Calculated properties

layered perovskite KLaO4Ti, (100) face, 3.8 Å thick by r²SCAN+rVV10 → surface formation energy 0.9 J/m²
Mg4SeTe3 in #156, (11-20) face, 6.8 Å thick by GGA-PBE → surface formation energy 0.3 J/m²